DFT results

* V₃Ni₂Pd₂As₄ (Pm): r2SCAN N_3d(E_F) of V in states/(eV·V atom) 0.97, N_3d(E_F) of Ni in states/(eV·Ni atom) 0.51, N_4d(E_F) of Pd in states/(eV·Pd atom) 0.20, N_4s(E_F) of As in states/(eV·As atom) 0.014, N_4p(E_F) of As in states/(eV·As atom) 0.20
* InCrS₃ (P2₁/m): r²SCAN+rVV10 electric field gradient V_zz at In 21.6 ×10²¹ V/m², EFG asymmetry parameter η at the In site 0.39, modulus of the indium nuclear quadrupole coupling e²Qq/h 403 MHz, highest nuclear quadrupole resonance frequency of indium 66.4 MHz, electric field gradient V_zz at Cr 0.68 ×10²¹ V/m², EFG asymmetry parameter η at the Cr site 0.94
* Sc₆VBi₂ (P-62m): r2SCAN magnitude of m_s(V) with SOC 2.12 μB, total spin moment (SOC included) 0.05 μB per formula unit
* SrSnF₆ (R-3): r2SCAN electron mass m* in the basal (ab) plane 0.66 m_0, effective electron mass in the c direction 0.58 m_0
* ScZr2Ni2 (C2/m): r2SCAN imaginary part of the dielectric constant due to interband transitions at 3 eV 14, imaginary part of the dielectric constant due to interband transitions at 5 eV 8.3
* Ra3ZnNb2O9 (P-3m1): r²SCAN shifted to the HSE06 gap E_onset (direct absorption, α = 1/μm) 4.52 eV, theoretical absorption onset relative to the band gap 0.17 eV, E_onset (direct absorption, α = 10/μm) 4.68 eV, coefficient of direct absorption for 589 nm light 0.00 per μm, ideal solar conversion efficiency of a 0.5 micron thick PV cell without phonon-assisted absorption 0.0 %
* RbTlCuCl₄ (P2₁/m): r²SCAN+rVV10 net magnetic moment μ 0.00 μB per atom
* ErCoSi (Pnma): r2SCAN average QTAIM atomic volume of Er 14.9 Å3, average QTAIM atomic volume of Co 15.2 Å3, average QTAIM atomic volume of Si 18.5 Å3
* K₂TlMnCl₈ (P-1): HSE06 theoretical minimum direct band gap 2.09 eV, theoretical band gap in the presence of spin-orbit coupling 2.06 eV
* CoFeCrO₄ (P4₁): r²SCAN+U theoretical band gap 2.09 eV
* SrMg₂Rh₂B (P4/mmm): r2SCAN N_4d(E_F) of Sr in states/(eV·Sr atom) 1.02, N_4d(E_F) of Rh in states/(eV·Rh atom) 0.23, N_2p(E_F) of B in states/(eV·B atom) 0.23
* CuAg₈ (P-31m): r2SCAN imaginary part of the dielectric constant due to interband transitions at 0.5 eV 6.6, imaginary part of the dielectric constant due to interband transitions at 0.75 eV 1.6, imaginary part of the dielectric constant due to interband transitions at 1 eV 0.59, imaginary part of the dielectric constant due to interband transitions at 1.25 eV 0.29, imaginary part of the dielectric constant due to interband transitions at 1.5 eV 0.17, imaginary part of the dielectric constant due to interband transitions at 2 eV 0.15
* Rb₂TiMoN₄ (I-4): HSE06 theoretical minimum direct band gap 2.47 eV, theoretical band gap in the presence of spin-orbit coupling 2.34 eV
* LiTl₂PbBr₅ (Cmc2₁): r²SCAN+rVV10 average Li Bader charge 0.90 e, average Tl Bader charge 0.69 e, average Pb Bader charge 1.19 e, average Br Bader charge -0.69 e
* PuRu₃C (Pm-3m): r2SCAN net magnetic moment μ 0.00 μB per atom
* Sr₂AuAs (Fm-3m): r²SCAN+rVV10 Au 5d orbital occupancy per atom 9.9, mean energy of the filled gold 5d states measured from the valence band edge -4.19 eV, As 4s orbital occupancy per atom 1.8, mean energy of the filled arsenic 4s states measured from the valence band edge -9.87 eV, As 4p orbital occupancy per atom 4.8, mean energy of the filled arsenic 4p states measured from the valence band edge -1.63 eV